Calculated properties

Task: estimate the GGA-PBE result for In2AlPSb2 (space group C2/m, #12).
Answer: average nearest-neighbor distance at the 2-coordinate Al site 2.496 angstrom

Q: What does GGA-PBE give for AlGa3N2AsP (space group Cm, #8)?
A: The average nearest-neighbor distance at the 2-coordinate Al site is 1.995 angstrom.